lanthanum lutetium selenide LaLuSe3 in Pnma | the study of doping limits (r²SCAN+rVV10, against HSE06's band edges) | n-type doping limit below the conduction-band bottom -0.66 eV | p-type doping limit above the valence-band top -0.41 eV
AlAsS in Pbam | HISS | theoretical band gap by HISS 2.46 eV | theoretical excess of the least direct gap over the band gap by HISS 0.14 eV
antiperovskite SnY3C | r²SCAN+rVV10 | formation energy -0.81 eV per atom
TaZnSr2O5F in Pc, (10-1) facet | r2SCAN meta-GGA | surface energy 1.08 J/m²